Q: What does DFT (r2SCAN) give for W at the Mo position in MoNi2Si3 (space group R3m) (1/4 substitution)?
A: The lattice parameter along the a axis is 3.747 Å, the lattice parameter c is 20.15 Å, the average distance from the impurity site to the 10 nearest atoms is 2.608 Å and the relative change in mean atomic volume is -0.055 %.

Q: What does DFT (r2SCAN) give for Ca at the W position in Ba2WO5 (space group Pnma) (1/4 substitution)?
A: The lattice parameter along the a axis is 7.577 Å, the lattice parameter b is 5.761 Å, the lattice parameter c is 11.63 Å and the relative change in mean atomic volume is 3.359 %.

Q: What does DFT (r2SCAN) give for Al substituting for Ga (site 2 of 3) in Mg2NiGa8 (space group Cmmm) (1 in 24)?
A: The lattice parameter along the a axis is 5.853 Å, the lattice parameter b is 5.852 Å, the lattice parameter c is 10.75 Å, the average distance from the impurity site to the 12 nearest atoms is 2.889 Å and the relative change in mean atomic volume is -0.232 %.

Q: What does DFT (r2SCAN) give for In at the Ti position (12-fold site) in Ti5Se4 (space group I4/m) (1/15 substitution)?
A: The lattice parameter along the a axis is 9.796 Å, the lattice parameter c is 3.439 Å, the average distance from the impurity site to the 12 nearest atoms is 2.891 Å and the relative change in mean atomic volume is 0.755 %.

Q: What does DFT (PBEsol) give for In3SnBi (space group C2/m)?
A: The lattice parameter along the a axis is 11.67 Å, the lattice parameter b is 4.322 Å, the lattice parameter c is 10.75 Å, the theoretical density is 8.236 g/cm^3, the mean nearest-neighbour (NN) spacing is 3.205 Å and the β (conventional cell) is 91.47 degrees.

Q: What does rev-vdW-DF2 give for Bi at the Se position in NbW3S7Se (space group P3m1) (1/4 substitution)?
A: The lattice parameter along the a axis is 3.199 Å, the lattice parameter c is 25.36 Å, the average distance from the impurity site to the 3 nearest atoms is 3.045 Å and the relative change in mean atomic volume is 0.832 %.

Task: estimate the DFT (r2SCAN) result for Sr3CoRuO6 (space group R-3c).
Answer: lattice parameter along the a axis 9.638 Å and lattice parameter c 10.97 Å

Q: What does DFT (r2SCAN) give for Si substituting for Ga in AuGa (space group Pnma) (12.5% Si)?
A: The lattice parameter along the a axis is 6.305 Å, the lattice parameter b is 3.556 Å, the lattice parameter c is 6.305 Å, the average distance from the impurity site to the 8 nearest atoms is 2.714 Å and the relative change in mean atomic volume is -0.397 %.

Task: estimate the DFT (r2SCAN) result for K substituting for Sr in BaSrZnAl (space group R3m) (1 in 7).
Answer: lattice parameter along the a axis 4.550 Å, lattice parameter c 26.16 Å, average distance from the impurity site to the 6 nearest atoms 3.586 Å and relative change in mean atomic volume 1.198 %

Q: What does DFT (r2SCAN) give for Mn at the Ti position in ZrTiMoCu (space group F-43m) (1/8 substitution)?
A: The lattice parameter along the a axis is 6.396 Å, the average distance from the impurity site to the 8 nearest atoms is 2.781 Å and the relative change in mean atomic volume is -0.396 %.

Q: What does DFT (r2SCAN) give for Re at the Hf position in Hf2S (space group P6_3/mmc) (1/16 substitution)?
A: The lattice parameter along the a axis is 3.362 Å, the lattice parameter c is 11.86 Å, the average distance from the impurity site to the 3 nearest atoms is 2.605 Å and the relative change in mean atomic volume is -0.191 %.

Q: What does hybrid DFT (HSE06) give for Sb at the Al position in MgAl2O4 (space group I4_1/amd) (1/8 substitution)?
A: The lattice parameter along the a axis is 5.848 Å, the lattice parameter c is 8.212 Å, the average distance from the impurity site to the 6 nearest atoms is 2.216 Å and the relative change in mean atomic volume is 6.449 %.